DFT results

At the r²SCAN level, one added atom of silver in niobium boride (NbB2) in P6/mmm, #191 (on a B site, having kicked out the B atom) shows a magnetic moment on the Ag atom of 0 Bohr magnetons, a relaxation volume ΔV_rel of 25.2 Å3, a d_min(Ag-B) of 2.04 Å and a d_min(Ag-Nb) of 2.62 Å.